Computed values

- cubic Y2O3 [Ia-3], Ru migration by the interstitial mechanism, path: the lowest for long-range travel, charge +1: r²SCAN (remark: a change of spin could lower the barrier; the supercell may bias an open shell's anisotropy; not checked against measurements) slope of the migration barrier with tensile biaxial strain in the (001) plane (minimum over orientations) -76 meV/%, slope of the migration barrier with tensile biaxial strain in the (001) plane (maximum over orientations) 12 meV/%, slope of the migration barrier with tensile strain under uniaxial stress along [110] (minimum over orientations) -76 meV/%, slope of the migration barrier with tensile strain under uniaxial stress along [110] (maximum over orientations) 76 meV/%
- α-BeO, Ru diffusing interstitially, path: the lowest for long-range travel within one plane, charge +1: HSE06 (remark: a rival form or path lies close; the supercell may bias an open shell's anisotropy; not checked against measurements) slope of the migration barrier with tensile biaxial strain in the (001) plane -85 meV/%, slope of the migration barrier with tensile strain under uniaxial stress along [100] (minimum over orientations) -109 meV/%, slope of the migration barrier with tensile strain under uniaxial stress along [100] (maximum over orientations) 14 meV/%